Q: What does r²SCAN give for Ta₂HfC₃ (Immm)?
A: The cell volume per atom is 11.5 Å^3/atom.